When the (001) surface plane of LaAsF in Cmce is calculated with DFT-r2SCAN, the surface energy is 0.58 J/m2.
When CdZn(CN2)2 in P-4m2 is calculated with r2SCAN+rVV10, the calculated band gap is 2.52 eV.